DFT results

PdSnSb₂ (space group R3m) by GGA-PBEsol → cell volume per atom 29.9 A^3/atom
AuPd₂ (space group P3̄m1) by EAM (force field) → cell volume per atom 15.5 A^3/atom